Simulation summary

| Formula | System | Functional | Remark | Result |
|---|---|---|---|---|
| solid Ru(C9H15N2Si)2(cod) (C9H15N2Si has SMILES Cc1cc[n-]c(=N[Si](C)(C)C)c1) | molecular crystal, space group C2/c, 4 formula units per primitive cell | r²SCAN+rVV10//rev-vdW-DF2 | the same calculation in rev-vdW-DF2 missed its lab check on differences between like compounds | ΔE_sub (static, no vibrations) 171.2 kJ mol⁻¹; enthalpy of sublimation at 298 K, estimated as the static sublimation energy minus 2RT 166.2 kJ mol⁻¹ |
| Mn6 cluster adsorbed on clean TiC(100) | minimum-energy surface-parallel geometry | r²SCAN+rVV10 | - | smallest Mn-Mn separation within the cluster 2.47 angstrom; d_min to surface C 1.89 angstrom; Q_Bader of the cluster 1.72 e; m_s of the cluster (Hirshfeld, net) 9.2 μ_B; adhesion energy relative to the free cluster frozen in its supported geometry (positive = bound) 11.69 eV |
| RuH(PF3)4 + CH4 abstraction channel of the gas-phase RuH2(PF3)4 + CH3 reaction | - | transition-state theory with Eckart tunneling on ωB97M-V//ωB97X-D3(BJ) | not checked against measurements; overstated, as the saddle lies below the reactants | log₁₀[k_∞(100 °C)/(cm³ molec⁻¹ s⁻¹)] -13.3; log₁₀[k_∞(200 °C)/(cm³ molec⁻¹ s⁻¹)] -13.1; log₁₀[k_∞(300 °C)/(cm³ molec⁻¹ s⁻¹)] -13.1; log₁₀[k_∞(400 °C)/(cm³ molec⁻¹ s⁻¹)] -13.0 |
| amorphous indium-gallium oxide (1:5 In:Ga) | Ga atom (bonded to 4 O; 3.67 Å from the defect) at an O vacancy holding two H (charge 0; as two H on metals; the missing O was bonded to 3 Ga; nearest metals Ga at 1.9 Å, Ga at 1.9 Å, Ga at 2.1 Å, Ga at 3.1 Å and Ga at 3.6 Å) | r2SCAN meta-GGA | not checked against measurements; a learned potential made the glass; with the core hole its sign may differ | initial-state gallium 1s core-electron binding energy minus its mean value in the film without defects 0.04 eV; Ga 1s binding energy shift without final-state effects, relative to the same atom in the absence of the defect 0.03 eV |